Calculated properties

At the PBEsol on rescaled r2SCAN geometries level, a free-standing 1 nm diameter [100] nanowire of Al2Cu [I4/mcm] (33 atoms per unit cell, composition Al22Cu11) (remark: not checked against measurements; partly reconstructed from the ideal cut) shows an energy ΔE above the bulk crystalline phase (T = 0 K) of 0.549 eV/atom and an energy relative to bulk, normalised to the nominal surface area (T = 0 K) of 1.53 J/m^2.
According to r2SCAN+rVV10, the etch step *RuF3 + *F → RuF4(g) (the Ru is an adatom, and takes F from the terrace) on F-covered Ru(0001) (4.0 F atoms per nm² on the terrace) (A = 1.01 nm² per surface cell) (remark: not checked against measurements; the open-shell product is less sure) has a ΔEr for forming the separated products of 4.46 eV.
At the r²SCAN level, the hydrogen interstitial complexed with magnesium at the aluminum position (H_i–Mg_Al) in theta-Al2O3 (lowest-energy configuration for each charge state) (remark: the pair may not be bound; not checked against measurements) shows a minimum principal component of the elastic dipole tensor, charge state -2, Fermi level at the valence band maximum (positive for expansion) of 12.2 eV, a P2 (principal elastic dipole components ordered P1 ≤ P2 ≤ P3, positive = expansive), q = -2, EF = E_VBM of 13.4 eV and a largest principal value of the elastic dipole tensor in charge state -2 with the Fermi level at the VBM (positive for lattice expansion) of 17.7 eV.
At the ωB97M(2) with measured sublimation enthalpies and rev-vdW-DF2's formation energy of the solid level, the reaction Co(tmeda)Cl2(g) + 3 SiH3CH3(g) → CoSi2(s) + tmeda(g) + SiCl2(g) + 3/2 C2H4(g) + 6 H2(g) (tmeda: tetramethylethylenediamine) (remark: the same calculation in ωB97M-V missed its lab check) shows a ΔrH(298 K) of 2.45 eV.
According to r2SCAN ΔSCF on r2SCAN+rVV10 geometries, a Hf atom (in C4H12HfO4; bonded to 4 O, and to F of the surface) of reacted Hf(OMe)4 (turned into C4H12FHfO4 (with F from the slab, on Si)) on β-Si3N4(0001) with 6.0 F and 6.0 NH per nm² (0.67 nm⁻² coverage) (remark: not checked against measurements; other products may be lower; less sure for a transition metal in a compound) has a core-level Hf 4f7/2 binding-energy shift (relative to Hf bonded to 4 O in gaseous Hf(OMe)4) of -0.12 eV, an initial-state part of the Hf 4f7/2 shift (relative to Hf bonded to 4 O in gaseous Hf(OMe)4) of 0.68 eV and a final-state (screening) part of the Hf 4f7/2 shift (relative to Hf bonded to 4 O in gaseous Hf(OMe)4) of -0.80 eV.
At the scalar-relativistic LDA level, a single gas-phase pair of neutral K and Cu atoms (classical trajectories on the repulsive branch of the lowest potential curve found, at the stated c.m. energy) (remark: not checked against measurements) shows a momentum-transfer cross section at 100 eV of 3.15 Å², a momentum-transfer cross section at 300 eV of 1.87 Å², a momentum-transfer cross section at 1000 eV of 1.00 Å² and a momentum-transfer cross section at 3000 eV of 0.490 Å².
At the r2SCAN with HSE06 band edges + a hydrogenic model with r2SCAN's band mass level, the sodium interstitial (Na_i) in cubic TiSrO3 [Pm-3m] (remark: a lower state may be missing; the host's gap is unsure) shows a trap level Et − Ev (+1/0) of 3.33 eV and a trap depth Ec − Et (+1/0) of 0.00 eV.
According to ωB97X-D3(BJ), gaseous Si(nPr)F3 (name: trifluoro(propyl)silane) has a ZPE of 2.841 eV.